DFT results

When a (100)-oriented surface of orthorhombic MoW (Cmmm) (film 9.4 angstroms in thickness) is calculated with GGA-PBEsol, the mean distance to the nearest neighbour is 2.641 Å, the distance between the film's outermost nuclei is 7.566 Å and the shortest distance between two atoms is 2.609 Å. When the (111) surface of L12 LaSn3 (Pm-3m) (8.3 Å film) is calculated with GGA-PBE, the mean distance to the nearest neighbour is 3.184 Å, the distance between the film's outermost nuclei is 5.635 Å and the shortest distance between two atoms is 3.089 Å. When the (001) surface of B20 NiSi (P213) (6.7 Å film) is calculated with GGA-PBEsol, the mean distance to the nearest neighbour is 2.298 Å, the distance between the film's outermost nuclei is 5.302 Å and the shortest distance between two atoms is 2.267 Å. We ran r²SCAN on the (11-20) surface of RbPb2AsBr2 (P-6m2) (6.4 Å film) and found that its mean distance to the nearest neighbour is 3.036 Å, its distance between the film's outermost nuclei is 5.045 Å and its shortest distance between two atoms is 2.761 Å. We ran r²SCAN on a (101)-oriented surface of tetragonal NiRuSi<sub>4</sub> (P4/mmm) (film 15.9 angstroms in thickness) and found that its mean distance to the nearest neighbour is 2.307 Å and its distance between the film's outermost nuclei is 13.91 Å. When a (010)-oriented surface of orthorhombic CNZr<sub>4</sub> (Cmmm) (film 7.7 angstroms in thickness) is calculated with GGA-PBEsol, the mean distance to the nearest neighbour is 2.233 Å, the distance between the film's outermost nuclei is 6.710 Å and the shortest distance between two atoms is 2.191 Å. We ran GGA-PBEsol on a (100)-oriented surface of cubic palladium diselenide (Pa-3) (film 6.2 angstroms in thickness) and found that its mean distance to the nearest neighbour is 2.463 Å, its distance between the film's outermost nuclei is 4.627 Å and its shortest distance between two atoms is 2.436 Å. We ran GGA-PBEsol on a (010)-oriented surface of orthorhombic Ca<sub>2</sub>Cu (Pnma) (film 8.3 angstroms in thickness) and found that its mean distance to the nearest neighbour is 2.747 Å, its distance between the film's outermost nuclei is 6.196 Å and its shortest distance between two atoms is 2.426 Å. We ran GGA-PBE on a 2D form of B<sub>4</sub>N<sub>3</sub>P and found that its mean distance to the nearest neighbour is 1.518 Å, its height between the outermost atoms is 0.000 Å, its lattice constant a is 5.405 Å, its mean distance from N to its 3 nearest neighbours is 1.504 Å and its mean distance from P to its 3 nearest neighbours is 1.746 Å. When a sheet of WMoSe4 (C2/m) (2 layers) is calculated with r2SCAN+rVV10, the mean distance to the nearest neighbour is 2.530 Å, the height between the outermost atoms is 9.917 Å and the mean spacing of the layers is 6.588 Å. We ran GGA-PBE on a (100)-oriented film of Pd<sub>3</sub>Pt<sub>2</sub> (approx. thickness: 8 Å, orientation: {211} (parent cubic basis), substitution: Ru for outermost Pd) and found that its mean distance to the nearest neighbour is 2.649 Å, its height between the outermost atoms is 6.774 Å and its distance from a replaced site to the nearest atom of the rest of the film is 2.601 Å. When a (11-20)-oriented surface of rhombohedral CuIInP (R3m) (film 10.3 angstroms in thickness) is calculated with LDA, the mean distance to the nearest neighbour is 2.350 Å, the distance between the film's outermost nuclei is 8.910 Å and the shortest distance between two atoms is 2.167 Å.